First-principles data

Task: estimate the rev-vdW-DF2 result for the reaction H2* → 2 H* on Al-terminated RuAl(100) precovered with 1.9 tmm per nm² (1.07 nm² cell, tmm: trimethylenemethane) (remark: not checked against measurements).
Answer: reaction energy with each species adsorbed separately -0.29 eV